1. alpha-Cu4BaS3: r2SCAN D_calc 5.54 g/cc, decomposition energy ΔEd (compound minus competing phases) 10 meV per atom, atomization energy per atom 4.10 eV/atom
2. orthorhombic Na2InCl5 (sodium indium chloride) (Cmcm, no. 63): r²SCAN+rVV10 D_calc 2.53 g/cc, decomposition energy ΔEd (compound minus competing phases) 55 meV per atom, atomization energy per atom 3.19 eV/atom
3. montebrasite (LiAlPO5H): r2SCAN D_calc 3.02 g/cc, decomposition energy ΔEd (compound minus competing phases) -21 meV per atom, atomization energy per atom 5.34 eV/atom [experimental value: density = 3 g/cm³ (montebrasite, calculated from X-ray cell)]
4. Ag2ZnSnS4 (I-42m): r²SCAN+rVV10 D_calc 4.86 g/cc, decomposition energy ΔEd (compound minus competing phases) 27 meV per atom, atomization energy per atom 3.44 eV/atom [experimental value: Ag2ZnSnS4 (pirquitasite, I-4): density = 4.822 g/cm³ (calculated from X-ray cell, X-ray diffraction)]
5. monoclinic CsCo3O6 (cesium cobalt oxide) (C2/m, no. 12): r²SCAN+U D_calc 4.65 g/cc, decomposition energy ΔEd (compound minus competing phases) -2 meV per atom
6. NiAs-type TiAs: r²SCAN+rVV10 D_calc 5.84 g/cc, decomposition energy ΔEd (compound minus competing phases) 11 meV per atom, atomization energy per atom 5.06 eV/atom, density of states at the Fermi energy 0.79 per eV per atom
7. cubic SnTe: PBEsol D_calc 6.60 g/cc, decomposition energy ΔEd (compound minus competing phases) -55 meV per atom, density of states at the Fermi energy 0.01 per eV per atom [experimental value: density = 6.45 g/cm³ (298 K)]
8. cubic BiCu3Ni4O12 (bismuth copper nickel oxide) (Im-3, no. 204): r2SCAN D_calc 7.35 g/cc, decomposition energy ΔEd (compound minus competing phases) 7 meV per atom, atomization energy per atom 4.28 eV/atom, density of states at the Fermi energy 0.17 per eV per atom
9. tetragonal AgSrSF (P4/nmm, no. 129): r2SCAN D_calc 5.43 g/cc, decomposition energy ΔEd (compound minus competing phases) -16 meV per atom, atomization energy per atom 4.39 eV/atom
10. tetragonal CeCo4B4 (cerium cobalt boride) (P42/nmc, no. 137): r2SCAN D_calc 7.83 g/cc, decomposition energy ΔEd (compound minus competing phases) 5 meV per atom, atomization energy per atom 5.69 eV/atom, density of states at the Fermi energy 0.26 per eV per atom
11. tetragonal Fe-Al compound Fe3Al4 (I4/mmm, no. 139): r2SCAN D_calc 5.14 g/cc, decomposition energy ΔEd (compound minus competing phases) 55 meV per atom, atomization energy per atom 4.25 eV/atom, density of states at the Fermi energy 0.38 per eV per atom
12. Ti3C2H (R3m): r2SCAN D_calc 4.56 g/cc, decomposition energy ΔEd (compound minus competing phases) 17 meV per atom, atomization energy per atom 6.15 eV/atom, density of states at the Fermi energy 0.38 per eV per atom
13. CaFeF5 (P21/c): r²SCAN+U D_calc 3.19 g/cc, decomposition energy ΔEd (compound minus competing phases) 15 meV per atom [experimental value: density = 3.22 g/cm³]
14. trigonal CaAg2Se2 (calcium silver selenide) (P-3m1, no. 164): r2SCAN D_calc 5.94 g/cc, decomposition energy ΔEd (compound minus competing phases) 14 meV per atom, atomization energy per atom 3.57 eV/atom
15. L12 LaPd3 (Pm-3m): r2SCAN D_calc 10.25 g/cc, atomization energy per atom 4.88 eV/atom, density of states at the Fermi energy 0.23 per eV per atom
16. trigonal Ca2GeO4 (P-3m1, no. 164): r2SCAN D_calc 3.52 g/cc, decomposition energy ΔEd (compound minus competing phases) 80 meV per atom, atomization energy per atom 5.50 eV/atom [experimental value: Ca2GeO4 (α): density = 3.62 g/cm³]
17. tetragonal Zr-Co-Zn compound Zr2Co2Zn (P4/mbm, no. 127): r2SCAN D_calc 7.50 g/cc, decomposition energy ΔEd (compound minus competing phases) 86 meV per atom, atomization energy per atom 4.67 eV/atom, density of states at the Fermi energy 0.59 per eV per atom
18. monoclinic KO2 (potassium oxide) (C2/c, no. 15): r2SCAN D_calc 2.06 g/cc, decomposition energy ΔEd (compound minus competing phases) 59 meV per atom, atomization energy per atom 3.05 eV/atom [experimental value: KO2 (I4/mmm): density = 2.16 g/cm³ (298 K)]
19. tetragonal CrO5P (P4/n, no. 85): r²SCAN+U+rVV10 D_calc 3.55 g/cc, decomposition energy ΔEd (compound minus competing phases) 37 meV per atom
20. BaTa6O16 (Amm2): r2SCAN D_calc 8.13 g/cc, decomposition energy ΔEd (compound minus competing phases) 6 meV per atom, atomization energy per atom 7.27 eV/atom
21. rhombohedral CaSnSe2 (calcium tin selenide) (R-3m, no. 166): r²SCAN+rVV10 D_calc 4.91 g/cc, decomposition energy ΔEd (compound minus competing phases) 73 meV per atom, atomization energy per atom 4.11 eV/atom
22. 1201-type CuSr2TlO5: r2SCAN D_calc 7.11 g/cc, atomization energy per atom 4.44 eV/atom, density of states at the Fermi energy 0.32 per eV per atom
23. TaO (Pm-3m): PBEsol D_calc 13.33 g/cc, decomposition energy ΔEd (compound minus competing phases) -11 meV per atom, density of states at the Fermi energy 0.31 per eV per atom
24. KBa2Ga2F11 (I4/mmm): r2SCAN D_calc 4.20 g/cc, decomposition energy ΔEd (compound minus competing phases) 12 meV per atom, atomization energy per atom 4.70 eV/atom
25. rhombohedral ScIn3S6 (scandium indium sulfide) (R3, no. 146): r2SCAN D_calc 4.38 g/cc, decomposition energy ΔEd (compound minus competing phases) 38 meV per atom, atomization energy per atom 3.98 eV/atom
26. Ca3Mn2O7 (Cmc21): r2SCAN D_calc 4.30 g/cc, decomposition energy ΔEd (compound minus competing phases) 2 meV per atom, atomization energy per atom 5.45 eV/atom
27. (S8)3(AsI3) (R3m): r2SCAN D_calc 2.43 g/cc, decomposition energy ΔEd (compound minus competing phases) -1 meV per atom, atomization energy per atom 2.78 eV/atom
28. orthorhombic Fe3NiP2 (iron nickel phosphide) (Pmc21, no. 26): r2SCAN D_calc 7.29 g/cc, decomposition energy ΔEd (compound minus competing phases) 57 meV per atom, atomization energy per atom 4.56 eV/atom, density of states at the Fermi energy 0.39 per eV per atom
29. LiCo2O4 (C2/c): r²SCAN+U D_calc 4.96 g/cc, decomposition energy ΔEd (compound minus competing phases) 7 meV per atom
30. orthorhombic RbZnScTe3 (rubidium zinc scandium telluride) (Cmcm, no. 63): r²SCAN+rVV10 D_calc 5.05 g/cc, decomposition energy ΔEd (compound minus competing phases) -13 meV per atom, atomization energy per atom 3.55 eV/atom
31. orthorhombic NiOsO4 (nickel osmium oxide) (Cmmm, no. 65): r²SCAN+U D_calc 8.26 g/cc, decomposition energy ΔEd (compound minus competing phases) -4 meV per atom
32. LiH3As2O7 (P-1): r2SCAN D_calc 2.88 g/cc, decomposition energy ΔEd (compound minus competing phases) 44 meV per atom, atomization energy per atom 3.96 eV/atom